DFT results

Calculations on Mg2InSbN4 [Pmn21] with r²SCAN with spin–orbit coupling yield a valence-band spin-splitting energy of 4 meV, a valence-band spin-splitting constant of 0.07 eV Å and a conduction-band spin splitting of 0.00 meV.

Calculations on 3R-AgScO2 with r²SCAN with spin–orbit coupling yield a valence-band spin-splitting energy of 0.00 meV, a valence-band spin-splitting constant of 0.00 eV Å, a conduction-band spin splitting of 0.00 meV and a spin-splitting parameter α of the conduction band of 0.00 eV Å.

With r²SCAN with spin–orbit coupling, we obtain for GaAlCl4 [Pnna, no. 52] a valence-band spin-splitting energy of 0.00 meV, a valence-band spin-splitting constant of 0.00 eV Å, a conduction-band spin splitting of 0.00 meV and a spin-splitting parameter α of the conduction band of 0.00 eV Å.

Calculations on IrTe8I5 [P-1, no. 2] with r²SCAN with spin–orbit coupling yield a valence-band spin-splitting energy of 0.00 meV, a valence-band spin-splitting constant of 0.00 eV Å, a conduction-band spin splitting of 0.00 meV and a spin-splitting parameter α of the conduction band of 0.00 eV Å.

With r²SCAN with spin–orbit coupling, we obtain for AcGaWO6 [P312, no. 149] a valence-band spin-splitting energy of 170 meV, a conduction-band spin splitting of 3 meV and a spin-splitting parameter α of the conduction band of 0.12 eV Å.

With r²SCAN with spin–orbit coupling, we obtain for Na3Bi2ScO6 [C2/m] a valence-band spin-splitting energy of 0.00 meV, a valence-band spin-splitting constant of 0.00 eV Å, a conduction-band spin splitting of 0.00 meV and a spin-splitting parameter α of the conduction band of 0.00 eV Å.

With r²SCAN with spin–orbit coupling, we obtain for SrLu2O4 [Pnma] a valence-band spin-splitting energy of 0.00 meV, a valence-band spin-splitting constant of 0.00 eV Å, a conduction-band spin splitting of 0.00 meV and a spin-splitting parameter α of the conduction band of 0.00 eV Å.

Calculations on Rb3K2CuSb2 [R-3m] with r²SCAN with spin–orbit coupling yield a valence-band spin-splitting energy of 0.00 meV, a valence-band spin-splitting constant of 0.00 eV Å, a conduction-band spin splitting of 0.00 meV and a spin-splitting parameter α of the conduction band of 0.00 eV Å.

Calculations on C13H14N2O5S [P-1, no. 2] with r²SCAN with spin–orbit coupling yield a valence-band spin-splitting energy of 0.00 meV, a valence-band spin-splitting constant of 0.00 eV Å, a conduction-band spin splitting of 0.00 meV and a spin-splitting parameter α of the conduction band of 0.00 eV Å.

Calculations on SrSnO3 [P4/mbm, no. 127] with r²SCAN with spin–orbit coupling yield a valence-band spin-splitting energy of 0.00 meV, a valence-band spin-splitting constant of 0.00 eV Å, a conduction-band spin splitting of 0.00 meV and a spin-splitting parameter α of the conduction band of 0.00 eV Å.

Calculations on C20H36N6NiS2 [P-1, no. 2] with r²SCAN with spin–orbit coupling yield a valence-band spin-splitting energy of 0.00 meV, a valence-band spin-splitting constant of 0.00 eV Å, a conduction-band spin splitting of 0.00 meV and a spin-splitting parameter α of the conduction band of 0.00 eV Å.

Calculations on pseudobrookite-type Sc2TiO5 with r²SCAN with spin–orbit coupling yield a valence-band spin-splitting energy of 0.00 meV, a valence-band spin-splitting constant of 0.00 eV Å, a conduction-band spin splitting of 0.00 meV and a spin-splitting parameter α of the conduction band of 0.00 eV Å.